Simulation summary

Formula & Space group & System & Method & Remark & N(E) within ~0.4 eV of E_F [states/eV per atom] \\
\hline
Ca2MgZnBi4 & C2 & Ga substituting for Zn, 1 in 4 & BLYP & - & 0.232 \\
PtSeTe & P-3m1 & - & r²SCAN+D3(BJ) & - & 0.325 \\
Hf2Nb2VC5 & R-3m & neutral vacancy on the C sublattice (v_{C}) (next to 6 Hf), periodic cell with 40 atoms & r²SCAN+SOC & - & 0.364 \\
NbSe5 & - & Br substitutional on Se (Br_{Se}) (next to 1 Nb and 2 Se) in a sheet, 1 of 30 replaced & PBEsol & - & 0.363 \\
alpha-TiAu & - & Al substitutional on Ti (Al_{Ti}), 1 of 16 replaced & PBEsol & - & 0.628 \\
Ti7RhAl4C4 & Aem2 & distant dopant pair & SCAN & - & 0.553 \\
Ga4AlPSb4 & R3m & - & PBEsol & doubtful: it relaxed to a cell whose proportions differ from the given one's by over 8% & 0.054 \\
Sc2Pd2Pt2Zn3 & Cm & - & rSCAN & - & 0.324 \\